{"compound": "Al", "system": "-1% biaxial strain in the (110) plane", "method": "PBE+D3(BJ)", "remark": "doubtful: the k-mesh, or the interpolation on it, may be too coarse", "strain energy [meV/atom]": 0.829, "average in-plane stress (tensile positive) [GPa]": -1.087}